First-principles data

When cadmium aluminate (space group P2_1/m, #11) (+2% biaxial strain in the (001) plane, other dimensions held) is calculated with GGA-PBEsol, the hole mass (harmonic mean over directions) is 0.924 m_e, the energy relative to the unstrained cell is 12.56 meV/atom and the mean in-plane stress, positive in tension is 7.987 GPa.
When PbSn2Se2Te (space group Cmc21) is calculated with GGA-PBEsol, the hole mass (harmonic mean over directions) is 0.537 m_e.
We ran r²SCAN on yttrium disulfide (space group C2/m, #12) and found that its hole mass (harmonic mean over directions) is 0.946 m_e, its shear modulus (Hill average) is 32.95 GPa, its Young's modulus (Hill average) is 86.37 GPa, its Poisson's ratio (Hill average) is 0.311 and its longitudinal speed of sound in a polycrystal is 5.704 km/s.
We ran r2SCAN+rVV10 on HfSn4S7Se3 (space group P3m1, #156) and found that its hole mass (harmonic mean over directions) is 0.388 m_e.
When Be2Mg3Se2Te3 (space group R3m, #160) (+2% biaxial strain in the (0001) plane, other dimensions held) is calculated with r²SCAN, the hole mass (harmonic mean over directions) is 0.511 m_e, the energy relative to the unstrained cell is 6.661 meV/atom and the mean in-plane stress, positive in tension is 1.958 GPa.
We ran r²SCAN on AgGaOS (space group P2_1/c, #14) and found that its hole mass (harmonic mean over directions) is 1.034 m_e and its median energy of the optical transitions is 6.211 eV.
When Ag2CdCl4 (space group C2/m, #12) is calculated with GGA-PBEsol (remark: doubtful), the hole mass (harmonic mean over directions) is 3.648 m_e.
When Li2TlAsS4 (space group I-42m, #121) (+1% biaxial strain in the (100) plane) is calculated with SCAN (remark: doubtful), the hole mass (harmonic mean over directions) is 0.552 m_e.